Within r2SCAN, CdHgSnSiP4 (space group Ama2) is found to have a Hg₂SnSiP₄–Cd₂SnSiP₄ mixing energy (Ama2 endmembers as reference) of 0.936 meV atom⁻¹.